DFT results

According to PBE, Ti3NbSi8 (Cm) has an average Nb-site bond length (10 nearest neighbors) of 2.700 Å. According to r2SCAN, ZrNbTi₂Ge₂Si₆ (C2) has an average Nb-site bond length (10 nearest neighbors) of 2.728 Å. At the r2SCAN level, NbTi3Ge4Si4 (C2) shows an average Nb-site bond length (10 nearest neighbors) of 2.742 Å. According to r2SCAN, HfNb₂TiSi₈ (Cm) has an average Nb-site bond length (10 nearest neighbors) of 2.716 Å.